DFT results

Q: What does PBEsol give for monoclinic Gd₃CuAg₂O₆ (space group C2/m, No. 12)?
A: The directionally averaged hole effective mass (harmonic mean) is 1.682 m₀, the VRH shear modulus G is 28.97 GPa, the VRH-averaged elastic modulus E is 80.21 GPa, the highest zone-center phonon frequency of the computed cell is 619.1 cm⁻¹, the largest atomic spin magnetic moment is 6.838 Bohr magnetons and the mixing energy relative to GdCuO₂ and GdAgO₂ in the R3̄m structure is 11.11 meV atom⁻¹.

Task: estimate the PET-OMAD-S+D3(BJ) (machine-learned potential) result for chalcopyrite ZnGeSb₂.
Answer: B_0 55 GPa

Task: estimate the PBEsol result for monoclinic GaIn₃As₃Sb (space group Cm, No. 8) (remark: without LO-TO splitting).
Answer: maximum zone-center phonon frequency (no LO-TO splitting) 242 cm⁻¹

Task: estimate the PBEsol result for trigonal Cd₃Be₃S₂Se₄ (space group P3m1, No. 156).
Answer: E_f -0.61 eV atom⁻¹

Task: estimate the HSE06 result for rhombohedral RbBrF₆ (space group R3̄m, No. 166) ((101̄0) in-plane biaxial strain of -1.5%).
Answer: volume 17.3 Å^3/atom

Q: What does r2SCAN give for orthorhombic Y₂InTaO₇ (space group Ama2, No. 40)?
A: The volume is 12.9 Å^3/atom.

Task: estimate the vdW-DF-C09 result for trigonal BaIrSiO₆ (space group P312, No. 149) (under uniaxial strain of +2% in the [112̄0] direction, other dimensions fixed).
Answer: total magnetic moment per atom 0.14 μB/atom

Task: estimate the PBEsol result for rhombohedral NaLaScNbO₆ (space group R3, No. 146) (remark: doubtful: the cell and its end members may not have kept one structure).
Answer: mixing energy relative to NaLa₂NbO₆ and NaSc₂NbO₆ in the R3 structure -10.09 meV atom⁻¹

Q: What does WC give for tetragonal Ti₂PdZn (space group I4/mmm, No. 139) (remark: doubtful: it includes the strain energy of another functional's geometry)?
A: The E_f is -0.39 eV atom⁻¹.

Q: What does PBEsol give for tetragonal KCuO (space group I4/mmm, No. 139) (remark: without LO-TO splitting)?
A: The maximum zone-center phonon frequency (no LO-TO splitting) is 609 cm⁻¹.

Q: What does PBEsol give for orthorhombic TaPt (space group Cmcm, No. 63)?
A: The volume is 16.3 Å^3/atom.

Q: What does EAM (force field) give for tetragonal TaNi₂Cu (space group I4̄m2, No. 119)?
A: The volume is 12.1 Å^3/atom.